Calculated properties

r2SCAN run on LaCu (Pnma) finished: D_calc = 6.83 g cm⁻³, formation energy with respect to competing phases = -9 meV per atom, cohesive energy per atom = 4.08 eV per atom, electronic DOS g(E_F) = 0.55 per eV per atom
r2SCAN+rVV10 run on IrTcTi2 (Fm-3m) finished: ΔE_f = -0.93 eV per atom
r2SCAN, with faces that a learned potential relaxed and DFT didn't run on NbHf2Si2 (P4/mbm) finished: nanoparticle formation energy ΔE_f at a size of 5 nm, using slab models relaxed only with a machine-learned interatomic potential = -0.520 eV per atom
r2SCAN run on ReAu4SrBa8O16 (Pm) (remark: the magnetic order is undecided) finished: magnetic moment per atom = 0.03 μ_B/atom
r2SCAN+rVV10 run on Pb2NaIO6 (P2_1/c) finished: ΔE_f = -1.16 eV per atom
revTPSS run on FeIr5 (Cmmm) finished: highest magnetic moment on any atom = 2.59 μ_B, saturation magnetisation μ_0M_s = 0.00 T, abs(P(E_F)) = 0.00 %, FM stabilisation energy against the most favourable competing order = -133 meV per magnetic atom
HSE06 run on CdLi2GeO4 (Pmn2_1) finished: magnetic moment per atom = 0.00 μ_B/atom
r2SCAN run on Mg2Ti5C3 (R-3m) finished: shear modulus G = 60 GPa, Young's modulus E = 153 GPa